r2SCAN meta-GGA gives Ca3CuAl3 [#12] a reflectance at 450 nm of 56 %, a reflectance at 550 nm of 63 %, a reflectance at 633 nm of 64 % and a reflectance at 650 nm of 65 %.
r2SCAN meta-GGA predicts that MoMn3N [#221] has an ε_2^inter(3 eV) of 17 and an ε_2^inter(5 eV) of 8.4.
r2SCAN+rVV10 gives C12H8CoN10 [#12] a density of 1.66 g/cm^3.
r2SCAN+rVV10 gives Rb6MnTe4 [#186] a size of the spin moment per manganese atom with spin-orbit interaction included of 4.42 μB.
r2SCAN meta-GGA predicts that Sr2MgIn3Al4 [#115] has a reflectance at 450 nm of 62 %, a reflectance at 550 nm of 58 %, a reflectance at 633 nm of 62 % and a reflectance at 650 nm of 61 %.
r2SCAN meta-GGA gives Ca6ScS8 [#225] an E_form of -2.25 eV/atom.
r2SCAN meta-GGA predicts that BaMg3Zn2 [#12] has a wavelength of the dip in R(λ) of 500 nm and a R_min at the reflectivity dip of 64 %.
r2SCAN meta-GGA predicts that La3Ir2Pd2Ge4 [Immm] has a wavelength of the dip in R(λ) of 550 nm and a R_min at the reflectivity dip of 39 %.